Simulation summary

GGA-PBEsol gives Ti3GaC (Pm-3m) (+1.5% biaxial strain in the (001) plane) a N(E) within ~0.2 eV of EF of 0.638 states/eV per atom, a strain energy of 7.567 meV/atom and a direction-averaged in-plane stress σip (positive for tension) of 5.574 GPa. r²SCAN predicts that BaSrZnBi2 (Cmc21) has a V/N of 35.8 Å^3/atom. PET-OMAD-S (machine-learned potential) gives V2GaSi (P63/mmc) a c44 of 144.8 GPa, a Poisson's ratio (Hill) of 0.267, a longitudinal wave speed cL in a polycrystal of 6.290 km s⁻¹, an aggregate shear-wave velocity VS of 3.547 km s⁻¹ and a Debye temperature from elastic constants of 480.0 K. PET-OMat-S (machine-learned potential) predicts that Co2WSi3 (P-4m2) (remark: without LO-TO splitting) has a highest-frequency Γ mode without LO–TO splitting of 386 cm-1. SCAN+rVV10 predicts that Ba3Ag3Cd2GaGe6 (F222) has a N(E) within ~0.4 eV of EF of 0.270 states/eV per atom. HSE predicts that Y3TaS7 (Cmcm) (remark: doubtful: it includes the strain energy of another functional's geometry) has a formation energy of -1.80 eV per atom. HSE gives RuCo2NiRhAl5 (Amm2) (remark: doubtful) a formation energy of -0.82 eV per atom. rev-vdW-DF2 predicts that HfZrPtS6 (P3m1) has a formation energy of -1.30 eV per atom.